In2GaAl2N5 (space group R3m), +2% uniaxial strain along [1-100] | r2SCAN meta-GGA | lowest ω_opt(Γ) (< 0 if imaginary) 62.03 cm-1